Simulation summary

Calculations on a surface Ir atom (bonded to 9 Ir, and to C of the adsorbate; 0.1 Å above the adsorbate-free surface's top heavy atom; one of 2 alike) beside reacted InMe3 (split into CH3In (on Ir) and 2 × CH3 (on Ir)) on bare Ir(111) surface (coverage 0.98 × 10¹⁴ cm⁻²) with RPBE ΔSCF on r²SCAN+rVV10 geometries (remark: its lab check passed, but had no case like this; other products may be lower) yield a core-level Ir 4f7/2 binding energy (from the Fermi level, calibrated to one measured line) of 60.50 eV and a core-level Ir 4f7/2 binding-energy shift (relative to the substrate's own line) of -0.31 eV.